Calculated properties

Compound	Symmetry	Case	Theory	Result
AlSiP3	Pnma	neutral Al vacancy (V_{Al}), under aluminum-rich conditions	r²SCAN	formation energy without structural relaxation 3.94 eV
wurtzite AlN	P63mc	O replacing N paired with Ca replacing Al (O_{N}–Ca_{Al})	r²SCAN	binding energy (energy released on pairing) for Ca_{Al} (q = 0) + O_{N} (q = +1) → (Ca_{Al}-O_{N}) (q = +1) 0.92 eV; binding energy (energy released on pairing) for Ca_{Al} (q = -1) + O_{N} (q = +1) → (Ca_{Al}-O_{N}) (q = 0) 1.45 eV
Cd2OSe	I-42d	N replacing O (N_{O})	r2SCAN with HSE06 band edges	acceptor level (0/-) above Ev 0.77 eV; acceptor level (0/-) below Ec 0.07 eV
BaPdSb(10-10)	P-6m2	Ba-terminated, with Sb beneath	r2SCAN+rVV10	vacuum work function 2.02 eV